marcasite-type RuAs2 (Pnnm)
functional: DFT (r2SCAN)
calculated band gap: 0.57 eV
experiment: optical gap = 0.8 eV (powder, 295 K, approximate, diffuse reflectance)